Computed values

- Pt2S3 (R-3m): r2SCAN+D4 bulk modulus K 56 GPa
- Ti2ThO6 (C2/m): DFT-r2SCAN bulk modulus K 161 GPa
- Hf2AlGe3 (Amm2): DFT-r2SCAN bulk modulus K 121 GPa
- ScFe10Si2 (C2/m): DFT-r2SCAN bulk modulus K 146 GPa